Task: estimate the DFT-PBE result for NiAgIn [No. 156] (+2% axial strain in the [1-100] direction).
Answer: calculated E_gap 0.0 eV

Task: estimate the PET-MAD-S 1.6 (machine-learned potential) result for CdZnSeTe [No. 160] (biaxially strained by +0.8% in the (0001) plane).
Answer: atomic volume 29 Å^3/atom

Q: What does DFT-PBE give for defect pyrochlore silver tantalate (biaxially strained by +2.4% in the (110) plane)?
A: The CBM effective mass is 0.41 m_e.

Q: What does PW91 give for breithauptite (NiSb) [P63/mmc]?
A: The DOS near EF (about ±0.2 eV) is 0.539 states/eV per atom and the mean magnitude of the group velocity on the Fermi surface is 5.929 10⁵ m/s.

Task: estimate the revPBE result for a 2D slab of ferric chloride (FeCl3) (remark: not the ground state).
Answer: electron affinity 6.6 eV

Task: estimate the MACE-MPA-0 (machine-learned potential) result for LiInO2 [P-6m2].
Answer: wavenumber of the lowest-lying optical phonon at the Brillouin zone centre (negative if imaginary) 190.2 1/cm

Task: estimate the GFN1-xTB (tight binding) result for Sn2SiGe3 [No. 156].
Answer: c44 19.13 GPa, Poisson's ratio (Hill) 0.372, HV (empirical estimate) 2.716 GPa, polycrystalline longitudinal elastic wave velocity vl 4.182 km/s, vt (polycrystal) 1.888 km/s and θD^el 212.6 K

Q: What does DFT-PBEsol give for orthorhombic tridymite (SiO2) [C2221] (+4.5% uniaxial strain along [010])?
A: The maximum first-shell Si–neighbour separation r_max is 1.622 Å and the strain averaged over the two transverse directions is -0.881 %.